Q: What does PBEsol give for the (111) CrB-type TaB surface?
A: The E_surf is 3.52 J/m².

Q: What does r²SCAN+rVV10 give for the (411) c-Na₃PSe₄ surface (remark: may be polar)?
A: The E_surf is 0.51 J/m².

Task: estimate the r2SCAN result for the (210) In₄GeS₄ surface in Pa3̄, no. 205.
Answer: E_surf 0.62 J/m²

Q: What does r²SCAN+rVV10 give for the (101̄3) ordered InTe₀.₅Se₀.₅ surface in P6̄m2, no. 187?
A: The E_surf is 0.52 J/m².

Task: estimate the r²SCAN+rVV10 result for the (011) Rb₂AsCl₅ surface in P2₁/c, no. 14.
Answer: E_surf 0.24 J/m²

Task: estimate the r2SCAN result for the (101̄7) Zr₂Ru₅Si₃ surface in R3̄m, no. 166.
Answer: E_surf 2.20 J/m²

Task: estimate the r2SCAN result for the (013) SrNiPdBi₂ surface in P2₁/m, no. 11 (spin-restricted).
Answer: E_surf 0.70 J/m²

Task: estimate the r2SCAN result for the (0001) Ti₄VGe₃ surface in P3̄1m, no. 162.
Answer: E_surf 1.84 J/m²

Task: estimate the r2SCAN result for the (110) La₂Ru surface in Pnma, no. 62.
Answer: E_surf 0.80 J/m²

Task: estimate the r2SCAN result for the (001) Hf₂NiAl₈ surface in P4/mmm, no. 123 (spin-restricted).
Answer: E_surf 1.61 J/m²

Q: What does r2SCAN give for the (010) Sr₂CaO₃ surface in Fddd, no. 70?
A: The E_surf is 0.64 J/m².

Task: estimate the r2SCAN result for the (331) surface of LiGaSi in F-43m (remark: may be polar).
Answer: E_surf 1.02 J/m²